[r2SCAN] normal Hf-O bond in the near-interface region of HfSiO₄ on Si(001), 1.4 Å into the amorphous HfSiO4 from interface 1, the upper (001) face of Si against HfSiO4, total charge 0, reaction: Hf-O + H2 → Hf-H + H-O (remark: one path at one site in one model; not checked against measurements): energy of the initial state relative to the neutral site alone and H2 in the gas = 0.21 eV, energy of the transition state relative to the neutral site alone and H2 in the gas = 2.77 eV, energy of the final state relative to the neutral site alone and H2 in the gas = 2.54 eV
[RPBE] an O vacancy near the interface of HfO2 on Ge(001), 0.4 Å into the amorphous HfO2 from interface 1, the upper (001) face of Ge against HfO2, total charge 0, reaction: the O vacancy + H2 → 2 H on its cations (remark: one path at one site in one model; the bonds that change differ from those named; not checked against measurements): energy of the initial state relative to the neutral site alone and H2 in the gas = 0.49 eV, energy of the transition state relative to the neutral site alone and H2 in the gas = 1.52 eV, energy of the final state relative to the neutral site alone and H2 in the gas = -0.04 eV